Computed values

single chromium atom on the (110) face of copper by r2SCAN+rVV10 -> ΔE_ex (exchange with a surface atom) -0.066 eV